PbSiCSn [R3m], on the lattice of GeSiCSn | r²SCAN+rVV10 | mean nearest-neighbour distance 2.171 angstrom | average distance from the Pb site to the atoms in its nearest-neighbour shell 2.717 angstrom